DFT results

Bi1 I6 Sb1, freestanding sheet; PET-OMat-S+D3(BJ) (machine-learned potential) (remark: doubtful: the cell and its end members may not have kept one structure); energy of mixing from BiI3 and SbI3 as such sheets: 0.516 meV/atom